r2SCAN gives CdSnSe (Cmme) a mean atomic volume of 26.3 Å³ per atom.

r2SCAN+D3(BJ) gives 1T-ZrTe2 (P-3m1) a unit-cell edge length a of 3.985 Å, a lattice constant c of 6.706 Å, a volumetric mass density of 6.239 g/cm³, a mean NN distance of 2.902 Å and an average distance between Zr and its 6 nearest neighbours of 2.902 Å. Measurements on ZrTe2 (P-3m1) find a = 3.95 Å (CdI2 type) and a density of 6.38 g/cm³.

r2SCAN+D3(BJ) predicts that CuHg2BSe2S2 (C2, No. 5) (superlattice period 1 + 1) (remark: doubtful: it includes the strain energy of another functional's geometry) has an E_f of -0.30 eV atom⁻¹.

PBEsol predicts that Co2PtPdCuSi (Pmm2, No. 25) (superlattice period 1 + 1) has a near-Fermi-level density of states (DOS, window half-width ≈ 0.4 eV) of 0.968 states/eV per atom, a spin polarization P close to the Fermi level of -63.86 % and a maximum site-projected spin moment of 1.287 Bohr magnetons.